formula; symmetry; system; functional; remark; result
pristine W(110); -; "reaction Ta(NMe2)5 → Ta(NMe2)4* + NMe2* (Ta(NMe2)5 = pentakis(dimethylamido)tantalum) at a full inhibitor layer of butanethiol (bound by BuSH → C4H9* + S* + ½ H2; 2.7 per nm²), less one molecule per cell,, cell footprint 1.48 nm²"; rev-vdW-DF2//r²SCAN+rVV10; "not checked against measurements; a product has no bond to the surface, and might desorb; the inhibitors move aside, over an unknown barrier"; reaction energy from the separated reactants to the adsorbed products -0.61 eV
non-crystalline SiO₂ with 4.1 surface OH groups per square nanometer; -; reaction OH* + imidazole → N2C3H3* + H2O, lateral cell area 1.45 nm², under 10 Pa of gas; transition-state theory on ωB97M-V//r²SCAN+rVV10; "r2SCAN+rVV10 missed its lab check on sticking probabilities; one patch of a glass that a learned potential made; the reference surface relaxed to a lower form; the slab has a lower form"; "log10 of the back-reaction rate constant in s⁻¹ at 250 °C 6.9; log10 of the reaction probability per impingement at T = 250 °C -14.2"
Mg3Hg; P63/mmc; r2SCAN structure; LAK + Boltzmann transport with a constant mean free path; the same calculation in r2SCAN missed its lab check; "apparent carrier concentration from the magnitude of the mean Hall coefficient at 295 K 1.33 ×10²² cm⁻³; Hall mobility μH at 295 K per nanometer of mean free path 2.47 cm²/Vs"
AlHF₂(a) → AlF₂(a) + H(a) on the Ru(0001) facet; -; -; RPBE//rev-vdW-DF2; this method puts whole depositions too far uphill; ΔE of reaction with adsorbates at infinite separation 0.01 eV